First-principles data

orthorhombic TiSi2 (Cmcm), phosphorus interstitial (P_{i}), P takes a site of Si and pushes that atom out, under 1 bar each of PH3 and H2, if no compound forms | RPBE on rescaled r2SCAN geometries (remark: not checked against measurements; the lowest interstitial has a host atom off its site, which may take a high barrier to reach; in the undisturbed crystal it would dissolve less, bind to vacancies more strongly and perhaps move faster) | log10 of the solubility in P atoms per host atom (100 °C): -57.1 | log10 of the solubility in P atoms per host atom (400 °C): -31.2 | log10 of the solubility in P atoms per host atom (800 °C): -19.0